DFT results

r2SCAN meta-GGA predicts that PtAs2 (C2/c, no. 15) has a Voigt–Reuss–Hill shear modulus of 57.04 GPa, a polycrystalline Young's modulus (Hill) of 144.7 GPa, a VRH Poisson's ratio of 0.269, a polycrystalline P-wave velocity of 4.356 km s⁻¹ and a speed of sound (shear waves, polycrystal) of 2.450 km s⁻¹.
PET-OMAD-S (machine-learned potential) predicts that Ba3Se2Te (P-3m1, no. 164) has a Voigt–Reuss–Hill shear modulus of 19.29 GPa, a polycrystalline Young's modulus (Hill) of 48.93 GPa, an elastic stiffness constant C11 of 59.22 GPa, an elastic stiffness constant C12 of 19.82 GPa, an elastic stiffness constant C13 of 26.73 GPa and an elastic stiffness constant C33 of 51.59 GPa.
PET-MAD-S 1.6 (machine-learned potential) gives RbAgGaF6 (C2, no. 5) a Voigt–Reuss–Hill shear modulus of 9.87 GPa, a polycrystalline Young's modulus (Hill) of 26.77 GPa, a VRH Poisson's ratio of 0.356, a polycrystalline P-wave velocity of 3.369 km s⁻¹, a speed of sound (shear waves, polycrystal) of 1.592 km s⁻¹ and a Debye temperature Θ_D from the average sound velocity of 204.0 K.
PET-OMAD-S (machine-learned potential) gives NbTi3Ge2 (I4mm, no. 107) a Voigt–Reuss–Hill shear modulus of 54.27 GPa, a polycrystalline Young's modulus (Hill) of 143.9 GPa, an elastic stiffness constant C11 of 170.9 GPa, an elastic stiffness constant C12 of 138.8 GPa, an elastic stiffness constant C13 of 87.14 GPa and an elastic stiffness constant C33 of 274.4 GPa.
SevenNet-l3i5 (machine-learned potential) predicts that Ni2PbO4 (Fd-3m) has a Voigt–Reuss–Hill shear modulus of 29.68 GPa, a polycrystalline Young's modulus (Hill) of 83.25 GPa, an elastic stiffness constant C11 of 156.4 GPa, an elastic stiffness constant C12 of 134.9 GPa, an elastic stiffness constant C44 of 56.86 GPa and a VRH Poisson's ratio of 0.402.
DFT (PBEsol) gives Sr2AlNbO6 (I4/m) a Voigt–Reuss–Hill shear modulus of 91.20 GPa, a polycrystalline Young's modulus (Hill) of 233.8 GPa, an elastic stiffness constant C11 of 322.3 GPa, an elastic stiffness constant C12 of 83.48 GPa and an elastic stiffness constant C13 of 121.2 GPa.
PET-OMat-S (machine-learned potential) predicts that Sc3In3Al2N8 (P2/m) has a Voigt–Reuss–Hill shear modulus of 106.3 GPa, a polycrystalline Young's modulus (Hill) of 268.1 GPa, a maximum zone-centre phonon frequency ω_max of the modelled cell of 633.8 1/cm, a VRH Poisson's ratio of 0.261, a polycrystalline P-wave velocity of 7.465 km s⁻¹ and a speed of sound (shear waves, polycrystal) of 4.245 km s⁻¹.
DFT (PBEsol) gives Ba2AlBiO6 (Fm-3m) a Voigt–Reuss–Hill shear modulus of 91.07 GPa, a polycrystalline Young's modulus (Hill) of 224.9 GPa, an elastic stiffness constant C11 of 239.5 GPa, an elastic stiffness constant C12 of 92.40 GPa, an elastic stiffness constant C44 of 105.0 GPa and a VRH Poisson's ratio of 0.235.
DFT (PBEsol) predicts that Zn2InPN4 (Pmn2_1, no. 31) has a Voigt–Reuss–Hill shear modulus of 85.15 GPa, a polycrystalline Young's modulus (Hill) of 220.1 GPa, a VRH Poisson's ratio of 0.292, a polycrystalline P-wave velocity of 6.934 km s⁻¹, a speed of sound (shear waves, polycrystal) of 3.755 km s⁻¹ and a Debye temperature Θ_D from the average sound velocity of 553.8 K.
PET-OMAD-S (machine-learned potential) predicts that Mo2RuIr5Al4 (I4/mmm) has a Voigt–Reuss–Hill shear modulus of 139.0 GPa, a polycrystalline Young's modulus (Hill) of 352.9 GPa, a maximum zone-centre phonon frequency ω_max of the modelled cell of 382.0 1/cm, a mixing enthalpy with respect to P4/mmm MoIr3Al2 and P4/mmm MoRu3Al2 of -5.461 meV per atom, a VRH Poisson's ratio of 0.269 and a polycrystalline P-wave velocity of 5.654 km s⁻¹.
SevenNet-0 (machine-learned potential) gives Mn3Pb (Pm-3m, no. 221) (remark: not the ground state) a Voigt–Reuss–Hill shear modulus of 44.66 GPa, a polycrystalline Young's modulus (Hill) of 112.4 GPa, an elastic stiffness constant C11 of 103.0 GPa, an elastic stiffness constant C12 of 64.73 GPa, an elastic stiffness constant C44 of 77.80 GPa and a VRH Poisson's ratio of 0.258.
PET-OMAD-S (machine-learned potential) predicts that AlPtS2 (R-3m, no. 166) has a Voigt–Reuss–Hill shear modulus of 21.29 GPa, a polycrystalline Young's modulus (Hill) of 59.39 GPa, an elastic stiffness constant C11 of 94.37 GPa, an elastic stiffness constant C12 of 61.57 GPa, an elastic stiffness constant C13 of 66.59 GPa and an elastic stiffness constant C33 of 420.6 GPa.
DFT (PBEsol) predicts that ZrCu3S4 (P-43m, no. 215) has a Voigt–Reuss–Hill shear modulus of 17.91 GPa, a polycrystalline Young's modulus (Hill) of 46.26 GPa, an elastic stiffness constant C11 of 84.92 GPa, an elastic stiffness constant C12 of 13.08 GPa, an elastic stiffness constant C44 of 10.78 GPa and a VRH Poisson's ratio of 0.292.
DFT (PBEsol) predicts that otavite (CdCO3) (R-3c, no. 167) (P = 1.5 GPa) has a Voigt–Reuss–Hill shear modulus of 36.00 GPa, a polycrystalline Young's modulus (Hill) of 97.43 GPa, an elastic stiffness constant C11 of 201.9 GPa, an elastic stiffness constant C12 of 107.8 GPa and an elastic stiffness constant C13 of 86.50 GPa.
PET-MAD-S 1.6 (machine-learned potential) predicts that Ti2MoGeSi5 (C2, no. 5) has a Voigt–Reuss–Hill shear modulus of 130.0 GPa, a polycrystalline Young's modulus (Hill) of 303.6 GPa, a VRH Poisson's ratio of 0.168, a polycrystalline P-wave velocity of 7.778 km s⁻¹, a speed of sound (shear waves, polycrystal) of 4.915 km s⁻¹ and a Debye temperature Θ_D from the average sound velocity of 670.0 K.
DFT (PBEsol) gives Ga2Al3As5 (C2, no. 5) a Voigt–Reuss–Hill shear modulus of 40.76 GPa, a polycrystalline Young's modulus (Hill) of 102.7 GPa, a VRH Poisson's ratio of 0.260, an empirical-model Hv of 6.155 GPa and a polycrystalline P-wave velocity of 5.390 km s⁻¹.
MACE-MPA-0 (machine-learned potential) predicts that Ti5WC3 (P3m1, no. 156) has a Voigt–Reuss–Hill shear modulus of 47.33 GPa, a polycrystalline Young's modulus (Hill) of 130.0 GPa, an elastic stiffness constant C11 of 355.1 GPa, an elastic stiffness constant C12 of 106.8 GPa, an elastic stiffness constant C13 of 77.45 GPa and an elastic stiffness constant C33 of 307.2 GPa.
MACE-MPA-0 (machine-learned potential) gives MgPbSn4S6 (P2/m, no. 10) a Voigt–Reuss–Hill shear modulus of 22.09 GPa, a polycrystalline Young's modulus (Hill) of 57.88 GPa, a maximum zone-centre phonon frequency ω_max of the modelled cell of 256.4 1/cm, a VRH Poisson's ratio of 0.310, a polycrystalline P-wave velocity of 3.973 km s⁻¹ and a speed of sound (shear waves, polycrystal) of 2.084 km s⁻¹.
PET-OMat-S (machine-learned potential) predicts that TaNb (Fd-3m) has a Voigt–Reuss–Hill shear modulus of 20.76 GPa, a polycrystalline Young's modulus (Hill) of 59.90 GPa, an elastic stiffness constant C11 of 219.8 GPa, an elastic stiffness constant C12 of 151.9 GPa, an elastic stiffness constant C44 of 14.77 GPa and a VRH Poisson's ratio of 0.443.
PET-OMAD-S (machine-learned potential) gives SrCu2Si2 (Fmmm, no. 69) a Voigt–Reuss–Hill shear modulus of 59.19 GPa, a polycrystalline Young's modulus (Hill) of 144.4 GPa, an elastic stiffness constant C11 of 170.0 GPa, an elastic stiffness constant C12 of 31.22 GPa, an elastic stiffness constant C13 of 52.36 GPa and an elastic stiffness constant C33 of 162.3 GPa.
DFT (PBEsol) gives LiMg2AlO4 (I-42m, no. 121) a Voigt–Reuss–Hill shear modulus of 47.44 GPa, a polycrystalline Young's modulus (Hill) of 124.2 GPa, an elastic stiffness constant C11 of 141.5 GPa, an elastic stiffness constant C12 of 82.53 GPa and an elastic stiffness constant C13 of 97.79 GPa.
PET-OMat-S (machine-learned potential) predicts that Sc2Ga2AlN5 (R3m, no. 160) has a Voigt–Reuss–Hill shear modulus of 65.95 GPa, a polycrystalline Young's modulus (Hill) of 172.6 GPa, an elastic stiffness constant C11 of 268.0 GPa, an elastic stiffness constant C12 of 94.44 GPa, an elastic stiffness constant C13 of 81.23 GPa and an elastic stiffness constant C33 of 306.8 GPa.
MACE-MPA-0 (machine-learned potential) gives MgZrGa2 (P4/mmm) a Voigt–Reuss–Hill shear modulus of 55.97 GPa, a polycrystalline Young's modulus (Hill) of 137.8 GPa, an elastic stiffness constant C11 of 136.0 GPa, an elastic stiffness constant C12 of 45.51 GPa, an elastic stiffness constant C13 of 63.28 GPa and an elastic stiffness constant C33 of 159.9 GPa.
SevenNet-l3i5+D3(BJ) (machine-learned potential) predicts that Y2LuAlO6 (R-3, no. 148) has a Voigt–Reuss–Hill shear modulus of 66.91 GPa, a polycrystalline Young's modulus (Hill) of 173.5 GPa, an elastic stiffness constant C11 of 311.2 GPa, an elastic stiffness constant C12 of 130.0 GPa, an elastic stiffness constant C13 of 55.21 GPa and an elastic stiffness constant C33 of 218.2 GPa.